Within r2SCAN meta-GGA, cubic potassium bismuthide (+1% uniaxial strain along [110]) (remark: without LO-TO splitting) is found to have a maximum zone-center phonon frequency (no LO-TO splitting) of 113 cm^-1.